Compound, Symmetry, Case, Functional, Result
HfZr2Pt4Sb4, I-42m, -, vdW-DF2, theoretical largest spacing between adjacent energy levels near the Fermi level 0.789 eV; theoretical E_LUMO − E_HOMO 0.789 eV
gamma-caesium lead chloride, -, "neutral chlorine vacancy defect (Vac_Cl) (site 2 of 2), 40-atom cell", r²SCAN, largest displacement magnitude among host-lattice atoms 0.326 Å
AlCo5, P-62m, "(10-10) face, 3.7 Å film", HSE, theoretical band gap Eg 0.0 eV
K2SiH6, P-3m1, -, PET-OMAD-S (machine-learned potential), average volume per atom 12 Å³ per atom
CaCu4Mg8, C2/m, -, GGA-PBEsol, density of states within about 0.4 eV of the Fermi energy 0.443 states/eV per atom
TiCo3Al2, Cmmm, -, r²SCAN, average volume per atom 12 Å³ per atom
BaGdO2, R-3m, "(11-20) face, 3.5 Å film", MS1, net magnetic moment μ 2.0 μB per atom
HfV2P, Cmcm, "(110) surface, 12.6 Å film", GGA-PBEsol, WF 3.9 eV